Calculated properties

- glassy 97.4SiO2·2.6P2O5: r2SCAN+rVV10 (remark: a learned potential made the glass) κ_min (Cahill-Pohl, 300 K) 1.0 W m⁻¹ K⁻¹, high-temperature amorphous limit of thermal conductivity (Cahill–Pohl) 1.1 W m⁻¹ K⁻¹, longitudinal wave velocity 5.69 km/s, S-wave velocity 3.34 km/s
- glassy 56.5HfO2·30.5ZrO2·7.3Al2O3·5.6Nb2O5: r2SCAN+rVV10 (remark: a learned potential made the glass) κ_min (Cahill-Pohl, 300 K) 0.97 W m⁻¹ K⁻¹, high-temperature amorphous limit of thermal conductivity (Cahill–Pohl) 1.1 W m⁻¹ K⁻¹, longitudinal wave velocity 5.17 km/s, S-wave velocity 2.68 km/s
- glassy Si0.64Mg0.27Ca0.09O1.133N0.338: r2SCAN+rVV10 (remark: a learned potential made the glass) κ_min (Cahill-Pohl, 300 K) 1.3 W m⁻¹ K⁻¹, high-temperature amorphous limit of thermal conductivity (Cahill–Pohl) 1.6 W m⁻¹ K⁻¹, longitudinal wave velocity 7.10 km/s, S-wave velocity 3.95 km/s
- glassy Ga18Se33S49: r2SCAN+rVV10 (remark: a learned potential made the glass; its conductivities tend to be high) κ_min (Cahill-Pohl, 300 K) 0.33 W m⁻¹ K⁻¹, high-temperature amorphous limit of thermal conductivity (Cahill–Pohl) 0.33 W m⁻¹ K⁻¹, longitudinal wave velocity 2.60 km/s, S-wave velocity 1.40 km/s
- glassy 64.8SiO2·25.3ZnO·6Y2O3·3.8Na2O: r2SCAN+rVV10 (remark: a learned potential made the glass) κ_min (Cahill-Pohl, 300 K) 0.95 W m⁻¹ K⁻¹, high-temperature amorphous limit of thermal conductivity (Cahill–Pohl) 1.1 W m⁻¹ K⁻¹, longitudinal wave velocity 5.11 km/s, S-wave velocity 2.93 km/s
- glassy 70.5ZnO·25.9SnO2·3.6Al2O3: r2SCAN+rVV10 (remark: a learned potential made the glass) κ_min (Cahill-Pohl, 300 K) 0.99 W m⁻¹ K⁻¹, high-temperature amorphous limit of thermal conductivity (Cahill–Pohl) 1.1 W m⁻¹ K⁻¹, longitudinal wave velocity 5.28 km/s, S-wave velocity 2.68 km/s
- glassy 83ZrO2·17Ta2O5: r2SCAN+rVV10 (remark: a learned potential made the glass) κ_min (Cahill-Pohl, 300 K) 0.95 W m⁻¹ K⁻¹, high-temperature amorphous limit of thermal conductivity (Cahill–Pohl) 1.1 W m⁻¹ K⁻¹, longitudinal wave velocity 5.22 km/s, S-wave velocity 2.66 km/s
- glassy 76.5SiO2·12.3Al2O3·7.4B2O3·3.7P2O5: r2SCAN+rVV10 (remark: a learned potential made the glass) κ_min (Cahill-Pohl, 300 K) 1.1 W m⁻¹ K⁻¹, high-temperature amorphous limit of thermal conductivity (Cahill–Pohl) 1.2 W m⁻¹ K⁻¹, longitudinal wave velocity 5.96 km/s, S-wave velocity 3.48 km/s
- amorphous Ge40As13S31Te16: r2SCAN+rVV10 (remark: a learned potential made the glass; its conductivities tend to be high) κ_min (Cahill-Pohl, 300 K) 0.38 W m⁻¹ K⁻¹, high-temperature amorphous limit of thermal conductivity (Cahill–Pohl) 0.39 W m⁻¹ K⁻¹, longitudinal wave velocity 2.95 km/s, S-wave velocity 1.66 km/s
- glassy Ga28As36S36: r2SCAN+rVV10 (remark: a learned potential made the glass; its conductivities tend to be high) κ_min (Cahill-Pohl, 300 K) 0.50 W m⁻¹ K⁻¹, high-temperature amorphous limit of thermal conductivity (Cahill–Pohl) 0.52 W m⁻¹ K⁻¹, longitudinal wave velocity 3.59 km/s, S-wave velocity 2.03 km/s
- amorphous Al56Zr17La16Ti11 oxide: r2SCAN+rVV10 (remark: a learned potential made the glass) κ_min (Cahill-Pohl, 300 K) 1.2 W m⁻¹ K⁻¹, high-temperature amorphous limit of thermal conductivity (Cahill–Pohl) 1.4 W m⁻¹ K⁻¹, longitudinal wave velocity 6.29 km/s, S-wave velocity 3.39 km/s
- amorphous Ti61Ge22Nb17 oxide: r2SCAN+rVV10 (remark: a learned potential made the glass) κ_min (Cahill-Pohl, 300 K) 1.0 W m⁻¹ K⁻¹, high-temperature amorphous limit of thermal conductivity (Cahill–Pohl) 1.2 W m⁻¹ K⁻¹, longitudinal wave velocity 5.40 km/s, S-wave velocity 2.89 km/s
- glassy 85.7SiO2·14.3Na2O: r2SCAN+rVV10 (remark: a learned potential made the glass) κ_min (Cahill-Pohl, 300 K) 1.0 W m⁻¹ K⁻¹, high-temperature amorphous limit of thermal conductivity (Cahill–Pohl) 1.1 W m⁻¹ K⁻¹, longitudinal wave velocity 5.34 km/s, S-wave velocity 3.20 km/s
- glassy Si32N38H30 (at.%, mass density 2.261 g cm⁻³): r2SCAN+rVV10 (remark: a learned potential made the glass) κ_min (Cahill-Pohl, 300 K) 1.4 W m⁻¹ K⁻¹, high-temperature amorphous limit of thermal conductivity (Cahill–Pohl) 1.9 W m⁻¹ K⁻¹, longitudinal wave velocity 7.60 km/s, S-wave velocity 4.46 km/s
- glassy 35.4In2O3·22Ga2O3·42.5GeO2: r2SCAN+rVV10 (remark: a learned potential made the glass) κ_min (Cahill-Pohl, 300 K) 0.92 W m⁻¹ K⁻¹, high-temperature amorphous limit of thermal conductivity (Cahill–Pohl) 1.0 W m⁻¹ K⁻¹, longitudinal wave velocity 4.96 km/s, S-wave velocity 2.58 km/s
- glassy 25.8Ga2O3·47.8SnO2·26.4ZnO: r2SCAN+rVV10 (remark: a learned potential made the glass) κ_min (Cahill-Pohl, 300 K) 1.0 W m⁻¹ K⁻¹, high-temperature amorphous limit of thermal conductivity (Cahill–Pohl) 1.1 W m⁻¹ K⁻¹, longitudinal wave velocity 5.35 km/s, S-wave velocity 2.77 km/s
- glassy (In2O3)0.95(Ga2O3)0.05: r2SCAN+rVV10 (remark: a learned potential made the glass) κ_min (Cahill-Pohl, 300 K) 0.86 W m⁻¹ K⁻¹, high-temperature amorphous limit of thermal conductivity (Cahill–Pohl) 0.94 W m⁻¹ K⁻¹, longitudinal wave velocity 4.81 km/s, S-wave velocity 2.40 km/s
- glassy Ge15As21Te64: r2SCAN+rVV10 (remark: a learned potential made the glass; its conductivities tend to be high) κ_min (Cahill-Pohl, 300 K) 0.25 W m⁻¹ K⁻¹, high-temperature amorphous limit of thermal conductivity (Cahill–Pohl) 0.25 W m⁻¹ K⁻¹, longitudinal wave velocity 2.22 km/s, S-wave velocity 1.22 km/s
- glassy 48.4GeO2·34.1ZrO2·9.9Nb2O5·7.7SiO2: r2SCAN+rVV10 (remark: a learned potential made the glass) κ_min (Cahill-Pohl, 300 K) 0.90 W m⁻¹ K⁻¹, high-temperature amorphous limit of thermal conductivity (Cahill–Pohl) 1.0 W m⁻¹ K⁻¹, longitudinal wave velocity 4.87 km/s, S-wave velocity 2.71 km/s
- amorphous Ge11Ga8Se81: r2SCAN+rVV10 (remark: a learned potential made the glass; its conductivities tend to be high) κ_min (Cahill-Pohl, 300 K) 0.26 W m⁻¹ K⁻¹, high-temperature amorphous limit of thermal conductivity (Cahill–Pohl) 0.26 W m⁻¹ K⁻¹, longitudinal wave velocity 2.16 km/s, S-wave velocity 1.20 km/s
- glassy 71.8HfO2·28.2La2O3: r2SCAN+rVV10 (remark: a learned potential made the glass) κ_min (Cahill-Pohl, 300 K) 0.77 W m⁻¹ K⁻¹, high-temperature amorphous limit of thermal conductivity (Cahill–Pohl) 0.83 W m⁻¹ K⁻¹, longitudinal wave velocity 4.32 km/s, S-wave velocity 2.24 km/s
- amorphous Si21Ge12Te38Se29: r2SCAN+rVV10 (remark: a learned potential made the glass; its conductivities tend to be high) κ_min (Cahill-Pohl, 300 K) 0.24 W m⁻¹ K⁻¹, high-temperature amorphous limit of thermal conductivity (Cahill–Pohl) 0.25 W m⁻¹ K⁻¹, longitudinal wave velocity 2.21 km/s, S-wave velocity 1.19 km/s
- glassy 38.3Al2O3·58.2HfO2·3.5Ta2O5: r2SCAN+rVV10 (remark: a learned potential made the glass) κ_min (Cahill-Pohl, 300 K) 1.1 W m⁻¹ K⁻¹, high-temperature amorphous limit of thermal conductivity (Cahill–Pohl) 1.2 W m⁻¹ K⁻¹, longitudinal wave velocity 5.57 km/s, S-wave velocity 2.92 km/s
- an amorphous solid of 67.5% SiO2, 32.5% Na2O by moles: r2SCAN+rVV10 (remark: a learned potential made the glass) κ_min (Cahill-Pohl, 300 K) 0.90 W m⁻¹ K⁻¹, high-temperature amorphous limit of thermal conductivity (Cahill–Pohl) 1.0 W m⁻¹ K⁻¹, longitudinal wave velocity 4.95 km/s, S-wave velocity 2.84 km/s
- glassy 79.5ZrO2·13.3Sc2O3·3.6Al2O3·3.6Nb2O5: r2SCAN+rVV10 (remark: a learned potential made the glass) κ_min (Cahill-Pohl, 300 K) 1.1 W m⁻¹ K⁻¹, high-temperature amorphous limit of thermal conductivity (Cahill–Pohl) 1.3 W m⁻¹ K⁻¹, longitudinal wave velocity 6.28 km/s, S-wave velocity 3.26 km/s
- amorphous Y39Si33Al28 oxide: r2SCAN+rVV10 (remark: a learned potential made the glass) κ_min (Cahill-Pohl, 300 K) 1.1 W m⁻¹ K⁻¹, high-temperature amorphous limit of thermal conductivity (Cahill–Pohl) 1.3 W m⁻¹ K⁻¹, longitudinal wave velocity 6.12 km/s, S-wave velocity 3.26 km/s
- glassy Ge23Se77: r2SCAN+rVV10 (remark: a learned potential made the glass; its conductivities tend to be high) κ_min (Cahill-Pohl, 300 K) 0.24 W m⁻¹ K⁻¹, high-temperature amorphous limit of thermal conductivity (Cahill–Pohl) 0.25 W m⁻¹ K⁻¹, longitudinal wave velocity 2.10 km/s, S-wave velocity 1.13 km/s
- glassy 42.1ZrO2·40.9HfO2·17Al2O3: r2SCAN+rVV10 (remark: a learned potential made the glass) κ_min (Cahill-Pohl, 300 K) 1.1 W m⁻¹ K⁻¹, high-temperature amorphous limit of thermal conductivity (Cahill–Pohl) 1.2 W m⁻¹ K⁻¹, longitudinal wave velocity 5.62 km/s, S-wave velocity 2.93 km/s
- glassy Si15B22N31H32 (at.%, mass density 1.967 g cm⁻³): r2SCAN+rVV10 (remark: a learned potential made the glass) κ_min (Cahill-Pohl, 300 K) 1.5 W m⁻¹ K⁻¹, high-temperature amorphous limit of thermal conductivity (Cahill–Pohl) 2.0 W m⁻¹ K⁻¹, longitudinal wave velocity 7.51 km/s, S-wave velocity 4.23 km/s
- glassy Si0.61Al0.39O1.381N0.283: r2SCAN+rVV10 (remark: a learned potential made the glass) κ_min (Cahill-Pohl, 300 K) 1.3 W m⁻¹ K⁻¹, high-temperature amorphous limit of thermal conductivity (Cahill–Pohl) 1.6 W m⁻¹ K⁻¹, longitudinal wave velocity 7.16 km/s, S-wave velocity 4.15 km/s
- glassy 60ZrO2·17.6Bi2O3·22.4TiO2: r2SCAN+rVV10 (remark: a learned potential made the glass) κ_min (Cahill-Pohl, 300 K) 0.84 W m⁻¹ K⁻¹, high-temperature amorphous limit of thermal conductivity (Cahill–Pohl) 0.93 W m⁻¹ K⁻¹, longitudinal wave velocity 4.68 km/s, S-wave velocity 2.42 km/s
- glassy (HfO2)0.91(TeO2)0.09: r2SCAN+rVV10 (remark: a learned potential made the glass) κ_min (Cahill-Pohl, 300 K) 0.85 W m⁻¹ K⁻¹, high-temperature amorphous limit of thermal conductivity (Cahill–Pohl) 0.93 W m⁻¹ K⁻¹, longitudinal wave velocity 4.41 km/s, S-wave velocity 2.36 km/s